compound & space group & method & first-neighbor distance r(Ge–S) [Å] & first-neighbor distance r(Mg–S) [Å] & first-neighbor distance r(La–S) [Å] \\
\hline
MgLa$_{6}$Ge$_{2}$S$_{14}$ & P3 & DFT-r2SCAN & 2.18 & 2.63 & 2.88 \\